Q: What does r2SCAN give for MgCdO2 (R-3m)?
A: The formation energy per atom is -2.06 eV/atom.

Q: What does vdW-DF2 give for a free-standing 2D crystal of PtSnS2Se2 (C2/m) (1 monolayer)?
A: The formation energy per atom is -0.34 eV/atom.

Q: What does PBE give for Al3In2As5 (C2) (remark: doubtful: it includes the strain energy of another functional's geometry)?
A: The formation energy per atom is -0.38 eV/atom.

Task: estimate the SevenNet-l3i5 (machine-learned potential) result for a free-standing 2D crystal of Cr2I5Br.
Answer: formation energy per atom -0.60 eV/atom

Q: What does PBE+D3(BJ) give for Hg3Ca3AsP2 (P-62m) (remark: doubtful: it includes the strain energy of another functional's geometry)?
A: The formation energy per atom is -0.62 eV/atom.

Q: What does PBE+D3(BJ) give for La2OSe2 (P21/c) (remark: doubtful: it includes the strain energy of another functional's geometry)?
A: The formation energy per atom is -2.66 eV/atom.

Q: What does PBE give for AgYSi (P-62m)?
A: The formation energy per atom is -0.62 eV/atom.

Q: What does PBEsol give for NiPtSi2 (Pmn21) (remark: doubtful: it includes the strain energy of another functional's geometry)?
A: The formation energy per atom is -0.61 eV/atom.

Q: What does PET-OMat-S (machine-learned potential) give for Ti3ScN4 (Pm-3m)?
A: The formation energy per atom is -1.81 eV/atom.

Q: What does rSCAN give for tetragonal strontium hafnate (remark: doubtful: it includes the strain energy of another functional's geometry)?
A: The formation energy per atom is -3.75 eV/atom.
Measurements on SrHfO3 (monoclinic) find a formation enthalpy of -3.6972 eV/atom (298 K).

Task: estimate the PBEsol result for PbBi3K2 (R-3m) (remark: doubtful: the k-mesh, or the interpolation on it, may be too coarse).
Answer: formation energy per atom -0.33 eV/atom

Q: What does PBEsol give for TiZrN2 (Pmmn)?
A: The formation energy per atom is -1.91 eV/atom.

Task: estimate the PBE result for W2CaBaO8 (I-4) (remark: doubtful: it includes the strain energy of another functional's geometry).
Answer: formation energy per atom -2.69 eV/atom

Task: estimate the PBEsol result for SnGe3S5Se3 (Cm).
Answer: formation energy per atom -0.24 eV/atom

Q: What does PBEsol give for LuNbO4 (lutetium niobate) (P21) (remark: doubtful: it includes the strain energy of another functional's geometry)?
A: The formation energy per atom is -3.20 eV/atom.

Q: What does PBEsol give for Zn4Na4SiCSe2 (I4mm)?
A: The formation energy per atom is -0.18 eV/atom.

Q: What does PW91 give for Al4AsPSb2 (Pm)?
A: The formation energy per atom is -0.37 eV/atom.

Task: estimate the SevenNet-0 (machine-learned potential) result for Sn3N4 (P31c).
Answer: formation energy per atom 0.25 eV/atom

Task: estimate the vdW-DF-cx result for Ti2ZrHfO8 (Pmmm) (remark: doubtful: it includes the strain energy of another functional's geometry).
Answer: formation energy per atom -3.37 eV/atom

Q: What does WC give for GaIn5PSb4As (Cm)?
A: The formation energy per atom is -0.10 eV/atom.

Task: estimate the rev-vdW-DF2 result for NbWReS6 (Cm) (remark: doubtful: it includes the strain energy of another functional's geometry).
Answer: formation energy per atom -1.03 eV/atom

Q: What does MACE-MPA-0 (machine-learned potential) give for Sr4HfTiNb2O12 (I4/mmm)?
A: The formation energy per atom is -3.16 eV/atom.

Q: What does r2SCAN give for ZnSiO3 (zinc metasilicate) (C2/m) (remark: doubtful: it includes the strain energy of another functional's geometry)?
A: The formation energy per atom is -2.32 eV/atom.
Experimentally, ZnSiO3 (phase not stated) has a formation enthalpy of -294.6 kcal/mol (298 K).

Task: estimate the PBE result for MoWGe2Si2 (Amm2).
Answer: formation energy per atom -0.20 eV/atom

Task: estimate the PET-OMAD-S (machine-learned potential) result for V2Cl (C222).
Answer: formation energy per atom -0.24 eV/atom

Q: What does MACE-MPA-0+D3(BJ) (machine-learned potential) give for a sheet of 2H-SnS2 (P-3m1) (1 layer)?
A: The formation energy per atom is -0.46 eV/atom.

Task: estimate the PW91 result for GeSiO4 (C2) (remark: doubtful: it includes the strain energy of another functional's geometry).
Answer: formation energy per atom -2.16 eV/atom

Task: estimate the PBE result for wurtzite gallium nitride (remark: doubtful: it includes the strain energy of another functional's geometry).
Answer: formation energy per atom -0.37 eV/atom
In experiments on it, the formation enthalpy is -160 kJ/mol.

Q: What does optB88-vdW give for In2SeS (R3m) (remark: doubtful: it includes the strain energy of another functional's geometry)?
A: The formation energy per atom is -0.60 eV/atom.

Q: What does WC give for beta-molybdenum monoboride (remark: doubtful: it includes the strain energy of another functional's geometry)?
A: The formation energy per atom is -0.53 eV/atom.
In the lab, MoB (phase not stated) shows a formation enthalpy of -21 kcal/mol, or -0.455 eV/atom (298 K).

Q: What does PBE give for Mg2Sr Laves phase (remark: doubtful: it includes the strain energy of another functional's geometry)?
A: The formation energy per atom is -0.14 eV/atom.
Measurements on it find a formation enthalpy of -21.3 kJ/mol (MgZn2 type (C14), 298 K).

Q: What does PET-MAD-S 1.6 (machine-learned potential) give for Si3Ge2C7 (Cm)?
A: The formation energy per atom is 0.59 eV/atom.